reaction Ru(Me-amd)2(CO)2(g) + 17/2 O2(g) → Ru(s) + 6 CO2(g) + 4 HCN(g) + 7 H2O(g), Me-amd: N,N'-dimethylacetamidinate; ωB97M-V with measured sublimation enthalpies (remark: this method missed its lab check); reaction enthalpy at 298 K -32.99 eV
AlH(CH3)2* → AlH(CH3)* + CH3* over Al3Sc(111) terminated by Al and Sc, Cl precoverage 8.6 nm⁻², in-plane cell area 1.16 nm²; harmonic transition-state theory on RPBE//rev-vdW-DF2 (remark: any barrier to entering the layer is left out); log10 of the reaction probability per collision from the gas (300 °C, if the layer doesn't block it) -18.4
S at the Ir(111)/N-terminated wurtzite AlN(000-1) coincidence interface, substituting at the most open Ir lattice site, areal density one solute per 0.77 nm², 4:3 cell matching, rotation angle 30°, AlN in-plane strains of 1% and 1%; r2SCAN (remark: not checked against measurements; an idealized interface, with no sites tried inside the AlN); segregation energy from a substitutional site in bulk Ir (negative if bound) -1.98 eV
ligand exchange [VO(H2O)5]²⁺ + C5H7O2⁻ ⇄ [VO(C5H7O2)(H2O)3]⁺ + 2 H2O in aqueous medium, ligand, in any protonation state: acetylacetonate; ωB97M-V/SMD//B3LYP-D4 with 12 explicit outer waters (remark: this method missed its lab check; the method's mean absolute error on like measurements is 2.5 log units; a structure keeps a stray imaginary mode); log10 of the binding constant at 25 °C 13.9; standard Gibbs energy of reaction at 25 °C -79.1 kJ/mol
monoclinic Ga2O3, pair made of substitutional Li on the Ga site and an interstitial Li atom, charge 0, spin 1/2, on the Ga site with 4 O at a mean 1.84 Å, about C1 symmetry, nucleus: Ga with 4 O at 1.82 to 1.86 Å, 3.31 Å from the atom with the most spin; DD-PBE0 on HSE06 geometries (remark: a lower, rearranged state exists; the isotropic part lacks core polarization); isotropic ⁶⁹Ga hyperfine coupling a -15.9 MHz; axial ⁶⁹Ga hyperfine coupling b (A∥ = a + 2b) 0.48 MHz
zinc indium gallium oxide ZnInGaO4 in R3m, substitutional Er on the Ga site, ordered model, charge q = 0, n_def = 1×10²⁰ cm⁻³; PBEsol (partly with r²SCAN force constants) + T-matrix and Boltzmann transport (remark: the same calculation in r2SCAN missed its lab check; the real, disordered material conducts heat much less well); lattice thermal conductivity at 300 K (along c) 14.6 W/(m K)
gaseous CoH(iPr-amd), name: (N,N'-diisopropylacetamidinato)hydridocobalt; G0W0@ωB97X-D3(BJ)//ωB97X-D3(BJ) (remark: not checked against measurements); binding energy of occupied level 13 (counted from the highest, with levels of like energy grouped) 12.0 eV; binding energy of occupied level 14 (counted from the highest, with levels of like energy grouped) 12.1 eV; binding energy of occupied level 15 (counted from the highest, with levels of like energy grouped) 12.4 eV; binding energy of occupied level 16 (counted from the highest, with levels of like energy grouped) 12.5 eV; binding energy of occupied level 17 (counted from the highest, with levels of like energy grouped) 12.5 eV; binding energy of occupied level 18 (counted from the highest, with levels of like energy grouped) 12.7 eV
Hf(MeCp)(CH3) adsorbed on Si-terminated HfSi(210) (axes b < c < a); r²SCAN+rVV10//rev-vdW-DF2 (remark: the same calculation in rev-vdW-DF2 missed its lab check); formation energy (against Hf(s), CH4(g) and H2(g)) 4.94 eV
Mo(C6H6)(a) → Mo(a) + C6H6(a) on the (321) face of molybdenum; harmonic transition-state theory on RPBE//rev-vdW-DF2; log10 of the backward rate constant in s⁻¹ (300 °C, per site at unit coverages) 10.1
monoclinic ZrO2 in P2_1/c, pair made of substitutional Cl on the O site and substitutional Ga on the Zr site, charge -1, spin 1/2, on the O site with 3 Zr at a mean 2.09 Å, about C1 symmetry, nucleus: Zr with 7 O at 2.05 to 2.30 Å, 5.64 Å from the atom with the most spin; HSE06 (remark: hardly checked against measurements for such a metal; this charge is never the stable one; the orbital term is left out, and may be large; the isotropic part lacks core polarization); axial ⁹¹Zr hyperfine coupling b (A∥ = a + 2b) 0.39 MHz
CoAl intermetallic in Pm-3m, pure shear stress on the (110) plane in the [1-11] direction; PBEsol; true shear stress (at 21% shear strain) 12.7 GPa; true shear stress (at 24.5% shear strain) 13.2 GPa; true shear stress (at 28% shear strain) 13.8 GPa; true shear stress (at 31.5% shear strain) 13.9 GPa; true shear stress (at 35% shear strain) 13.6 GPa; true shear stress (at 38.5% shear strain) 13.1 GPa
gaseous SnCl4(OH2), name: aquatetrachlorotin; G0W0@ωB97X-D3(BJ)//ωB97X-D3(BJ) (remark: not checked against measurements); binding energy of occupied level 14 (counted from the highest, with levels of like energy grouped) 25.9 eV; binding energy of occupied level 15 (counted from the highest, with levels of like energy grouped) 34.1 eV
reaction [Cr(C6H4O2)(H2O)4]⁺ + C6H4O2²⁻ ⇌ [Cr(C6H4O2)2(H2O)2]⁻ + 2 H2O in aqueous solution, ligand, in any protonation state: catecholate; PBE0-D3(BJ)/SMD//B3LYP-D4 with 12 explicit outer waters (remark: the same calculation in ωB97M-V/SMD missed its lab check; the method's mean absolute error on like measurements is 3.3 log units); log10 of the binding constant at 25 °C 17.7
amorphous indium-gallium oxide (1:1 In:Ga), O atom (bonded to 2 In and 2 Ga; to 1 In and 2 Ga without the defect; 3.00 Å from the defect) at an O vacancy with one H 2.1 Å away (charge -1; as H on metal; the missing O was bonded to 2 In and 1 Ga; the metals nearest to the vacant site are Ga at 1.6 Å, In at 2.0 Å, In at 2.2 Å, In at 3.7 Å and Ga at 3.7 Å); HSE06 on r²SCAN geometries (remark: such values missed their lab check; a learned potential made the glass; it may ionize in a larger cell; metals trap two of the electrons, and in HSE06 such forms are almost never as stable as charge +1); quadrupole coupling C_Q of ¹⁷O 3.65 MHz
gas-phase reaction LaCp2(hmds) → LaCp2 + hmds, hmds: bis(trimethylsilyl)amido; a collision-limit estimate on ωB97M-V//PBE0-D3(BJ) (remark: not checked against measurements); log10 of an upper bound on the high-pressure rate constant in s⁻¹ (200 °C) -30.9; log10 of an upper bound on the high-pressure rate constant in s⁻¹ (300 °C) -21.5; log10 of an upper bound on the high-pressure rate constant in s⁻¹ (400 °C) -15.0
4H-SiC in P6_3mc, pair made of substitutional vanadium on the Si site and the C vacancy, C on h and Si on k, m = 0 μB at charge -1, m = 1 μB at charge -2, q = -1 in a metastable configuration; HSE06 (remark: may be a broken-symmetry spin state; a lower electronic state was found); mass-weighted displacement ΔQ between the charge states (-1/-2) 1.16 amu^½ Å; largest displacement of an atom between the charge states (-1/-2) 0.12 Å
hafnium zirconium oxide HfZrO4 in Pc, pair made of substitutional La on the Zr site and substitutional Ti on the Hf site, chemically ordered alloy, most stable configuration at every charge state; HSE06 (remark: the supercell may bias an open shell's anisotropy; not checked against measurements); lowest principal value of the elastic dipole (positive if it expands the crystal) (charge -2, Fermi level at the valence band top) 11.9 eV; middle principal value of the elastic dipole (positive if it expands the crystal) (charge -2, Fermi level at the valence band top) 16.7 eV; highest principal value of the elastic dipole (positive if it expands the crystal) (charge -2, Fermi level at the valence band top) 25.8 eV
dimerized Si(100)-(2×1) slab with one Si–NH2 and one Si–H bond per dimer (all Si–NH2 on the same side of the row), band of the C-C stretch of CH3 bonded to C (mixed with the rock of CH3 bonded to C; the higher in wavenumber of 2 such; one mode per cell) at the reacting site after the step N-H* + Hf(NEtMe)4 → N-Hf(NEtMe)3* + HNEtMe, in-plane cell area of 1.2 nm²; PBEsol (remark: not checked against measurements; the product may have lower forms; rough, from few k-points); infrared intensity (per cell, summed over both in-plane directions) 0.5 km/mol
α-cristobalite SiO2(101) with a surface Cl concentration of 4.9 × 10¹⁴ atoms/cm², etch step (*O)2SiCl2 + Cl2(g) → (*O)SiCl3 + *OCl (Cl2 breaking the Si-O back bond; once the site has reacted with 1 HCl), simulation cell of 1.63 nm²; r²SCAN+rVV10; length of the new Si-Cl bond in the product 2.01 Å; length of the new O-Cl bond in the product 1.69 Å
a Ge vacancy near the interface of SiO2 on relaxed Si0.25Ge0.75(001), 4.7 Å into the Si0.25Ge0.75 from interface 2, at a site bonded to 3 Ge + 1 Si; HSE06 (remark: one site in one model; this method missed its lab check); isotropic Ge-73 hyperfine coupling of the atom with the most spin (charge state -1) -112.4 MHz
amorphous In-Ga-Zn oxide (In:Ga:Zn = 1:2:1), Zn atom (bonded to 4 O at 1.89 to 2.09 Å), defect-free, quenched sample 7; r²SCAN with semicore states (remark: such values missed their lab check; a learned potential made the glass); quadrupole coupling C_Q of ⁶⁷Zn -26.1 MHz
sapphire (Al2O3), pair made of substitutional C on the Al site and substitutional Ca on the Al site, charge -2, atom: O with 1 C at 1.32 Å, 2 Al at 1.94 to 2.11 Å and 1 Ca at 2.14 Å, 1.3 Å from the defect; HSE06 ΔSCF on r²SCAN geometries (remark: such values missed their lab check); core-level O 1s binding-energy shift (relative to the perfect crystal) 0.81 eV
indium aluminum phosphide InAlP2 in P-4m2, substitutional Rh on the Al site; r²SCAN with HSE06 band edges (remark: a charge may not be stable); highest stable charge 2 e
gallium aluminum antimonide GaAlSb2 in P-4m2, substitutional Cr on the Al site, alloy with an ordered atomic arrangement; r²SCAN+rVV10; unpaired electrons (charge 0) 3; unpaired electrons (charge -1) 4; unpaired electrons (charge -2) 5; local moment on the Cr atom (charge 0, in its PAW sphere) 3.21 μB; local moment on the Cr atom (charge -1, in its PAW sphere) 3.39 μB; local moment on the Cr atom (charge -2, in its PAW sphere) 3.54 μB
CH3N(C)CH2CN(CH)CH3* → CH3N(C)CH2CNCH3* + CH* on Co(0001); harmonic transition-state theory on RPBE//rev-vdW-DF2; log10 of the forward rate constant in s⁻¹ (200 °C) 7.7; log10 of the forward rate constant in s⁻¹ (300 °C) 8.7; log10 of the forward rate constant in s⁻¹ (400 °C) 9.4; log10 of the backward rate constant in s⁻¹ (300 °C, per site at unit coverages) -1.2
zinc-blende GaP in F-43m, Mg on Ga's site next to a vacancy of P, charge -3, spin 1/2, about Cs symmetry, nucleus: P with 4 Ga at 2.35 to 2.51 Å, 2.51 Å from the atom with the most spin, mean of 2 alike; HSE06; net spin on the atom (in its Voronoi cell) 0.081 electrons; net s spin on the atom (in its PAW sphere) 0.012 electrons; net p spin on the atom (in its PAW sphere) 0.035 electrons; net d spin on the atom (in its PAW sphere) 0.003 electrons
(In, Y)-codoped w-AlN with In on 12.5% and Y on 12.5% of cation sites, 0 GPa, one Al36In6Y6N48 quasirandom supercell, spatially uniform +P to −P switching through P6_3/mmc; PBEsol (remark: not checked against measurements); switching barrier 215.7 meV per formula unit; energy of the reversed state relative to the start, with the dopants left in place 0.5 meV per formula unit; spontaneous polarization (half the charge switched along c) 120.4 μC/cm²
V_O + N near the interface of o-Hf0.5Zr0.5O2(100) on amorphous SiO2, 0.7 Å from interface 1, on the orthorhombic Hf0.5Zr0.5O2 side; HSE06 (remark: one site in one model; the defect moves or rebonds away from this site; includes a wider rearrangement of the stack; this method missed its lab check); transition level above valence band of orthorhombic Hf0.5Zr0.5O2 (+3/+1) 2.45 eV
titanium silicide TiSi in Pnma, substitutional Re on the Ti site, chemical potentials bounded by the elemental phases or spontaneous vacancy formation, competing compounds not considered; RPBE on r²SCAN geometries (remark: not checked against measurements); solution energy (Ti-rich, Re from bulk Re) 1.75 eV; solution energy (Si-rich, Re from bulk Re) 0.27 eV
wurtzite AlN in P6_3mc, pair made of substitutional Ca on the Al site and substitutional Zn on the Al site, -1 charge state, S = 1/2, symmetry close to Cs; DD-PBE0 on HSE06 geometries; net spin on all the Al atoms 0.00 electrons; net spin on all the Ca atoms 0.04 electrons; net spin on all the N atoms 0.94 electrons; net spin on all the Zn atoms 0.01 electrons
V_Ga near the interface of Al2O3 on Ga-terminated GaAs(001), 9.0 Å into the GaAs from interface 2, the lower cation-terminated (001) face of GaAs against Al2O3, at a site bonded to 4 As; TASK (remark: one site in one model; the defect moves or rebonds away from this site; not converged with the cell's size; the same calculation in HSE06 missed its lab check); transition level above valence band of GaAs (+1/-2) 0.28 eV
diamond-cubic Ge in Fd-3m, substitutional Cr, at the measured lattice, charge 0, spin 1, about Td symmetry, nucleus: Ge with 4 Ge at 2.44 to 2.45 Å, 4.01 Å from the atom with the most spin, mean of 12 alike; PBEsol on HSE06 geometries (remark: may be spin-contaminated; the isotropic part lacks core polarization); isotropic ⁷³Ge hyperfine coupling a -3.63 MHz; axial ⁷³Ge hyperfine coupling b (A∥ = a + 2b) 0.20 MHz